DFT results

| compound | space group | case | theory | remark | isotropic hf interaction constant a of ⁶⁹Ga [MHz] | ⁶⁹Ga anisotropic hyperfine parameter b (A∥ = a + 2b) [MHz] |
|---|---|---|---|---|---|---|
| GaN | - | Ca–Fe defect pair (CaGa–FeGa), charge -1, spin 5/2, about Cs symmetry, nucleus: Ga with 4 N at 1.94 to 1.95 Å, 3.15 Å from the atom with the most spin, mean of 2 alike | PBEsol on HSE06 geometries | the isotropic part lacks core polarization | 10.1 | 1.05 |
| β-Ga2O3 | - | Re substituting for Ga (ReGa), charge +1, spin 3/2, on the Ga site with 6 O at a mean 2.00 Å, about Cs symmetry, nucleus: Ga with 6 O at 1.91 to 2.13 Å, 3.11 Å from the atom with the most spin, mean of 2 alike | hybrid DFT (HSE06) | the isotropic part lacks core polarization | 48.0 | 1.27 |
| GaAs | - | Ga–H defect pair (Ga_{As}–H_{i}), charge 0, spin 1/2, about Cs symmetry, nucleus: Ga with 1 H at 1.69 Å and 3 Ga at 2.37 to 2.57 Å, part of the defect and with the most spin | r²SCAN on HSE06 geometries | the isotropic part lacks core polarization; in a test radical the isotropic part was over 25% off the all-electron value | -86.0 | 74.9 |
| zinc-blende GaP | F-43m | Ga on P's site, charge 0, spin 1, about C3v symmetry, nucleus: Ga with 1 Ga at 2.35 Å and 3 P at 2.36 to 2.37 Å, 2.35 Å from the atom with the most spin | hybrid DFT (HSE06) | the ground state is unsure; the isotropic part lacks core polarization | -67.7 | -1.02 |